| formula | symmetry | theory | result |
|---|---|---|---|
| monoclinic ordered Sc1.5In0.5BN3 | C2 | DFT-r2SCAN | volume 12.6 Å³ per atom |
| PtCo2Pd5 | Pm | DFT-r2SCAN | net magnetic moment 0.75 μB per atom |